compound  method  interface dipole [eV]
monoclinic BiSe$_2$(10$\bar{1}$)/tetragonal Zn$_3$P$_2$(101) junction  r2SCAN+rVV10  1.11
body-centered tetragonal In(110)/trigonal SiO$_2$(01$\bar{1}$1) junction  r2SCAN+rVV10  -0.31
monoclinic Ni$_3$Sn$_4$(100)/TiO$_2$(112) (I4$_1$/amd) junction  r2SCAN+rVV10  -0.99
orthorhombic Ta$_3$S$_2$(010)/cubic Cu$_3$NbS$_4$(110) junction  r2SCAN+rVV10  -1.74
cubic YIr$_2$(111)/orthorhombic BaCO$_3$(100) junction  r2SCAN+rVV10  1.05
orthorhombic Y$_3$Ge$_4$(001)/cubic Cu$_3$NbS$_4$(110) junction  r2SCAN+rVV10  -2.87
I41md NbP(001) on P21 HfZrO4(001) [ferroelectric hafnia (100)]  r2SCAN+rVV10  0.02
monoclinic XeF$_4$(10$\bar{2}$)/monoclinic BiScO$_3$(010) junction  r2SCAN+rVV10  2.23
tetragonal TaP(001)/cubic GeTe(100) junction  r2SCAN+rVV10  0.20